tungsten titanium niobium oxide (WTiNb2O8) (space group Pm, #6) by DFT (PBEsol) => volume 11 Å³/atom
Al2Ga4P3As3 (space group P1, #1) by PET-MAD-S 1.6 (machine-learned potential) => volume 22 Å³/atom